Simulation summary

r2SCAN on HSE06 geometries gives the C–B complex (C_O–B_Si) in quartz (silica) (space group No. 154) (charge 0, spin 1/2, about C1 symmetry, nucleus: C with 1 O at 1.38 Å, 1 B at 1.55 Å and 1 Si at 1.85 Å, part of the defect and with the most spin) a Voronoi spin population of the atom of 0.738 electrons.

LAK on r2SCAN geometries predicts that a Ga atom (bonded to 4 O; 1.80 Å from the defect) at an O vacancy (charge +2; the missing O was bonded to 1 In, 1 Ga and 1 Zn; nearest metals Ga at 1.8 Å, Zn at 1.8 Å, In at 2.2 Å, Zn at 2.8 Å and Zn at 3.3 Å) in a-InGaZnO₄ at a low density of 5.53 g/cm³ (remark: such values missed their lab check; a learned potential made the glass) has a ⁷¹Ga quadrupolar coupling constant C_Q of 12.6 MHz.

HISS + one-dimensional multiphonon theory with HSE06 coupling predicts that the H–F complex (Hᵢ–F_O) in baddeleyite-type hafnium oxide (on the O site with 4 Hf neighbours at a mean 2.20 Å, net spin 1 μB at charge -1 and 0 μB at charge -2, in a metastable form at charge -1) (remark: it has rearranged away from the named sites; one charge is never the lowest (negative U); such values missed their lab check badly, and real capture can be far faster) has a σn (direct multiphonon, 300 K, q = -1) of 2.4e-16 cm².

r2SCAN gives a freestanding 0.4 nm thick membrane with (100) surface orientation, made of Al (aluminum) (space group No. 225) (2 atomic layers) (remark: this method missed its lab check on elements' work functions) a Φ of 4.53 eV.

r2SCAN+rVV10//rev-vdW-DF2 gives the surface reaction BF* + H* → HF* + B* on the Ru(0001) surface (remark: the same calculation in rev-vdW-DF2 missed its lab check) a ΔE‡ from the separately adsorbed reactants of 2.60 eV.